Calculated properties

crystal & space group & method & alloy formation enthalpy from the Pmmn parent compounds MgPt$_2$Ga$_2$ and MgPt$_2$Al$_2$ [meV atom⁻¹] \\
\hline
GaAl$_3$Pt$_4$Mg$_2$ & #25 & PET-MAD-S 1.6 (machine-learned potential) & -0.211 \\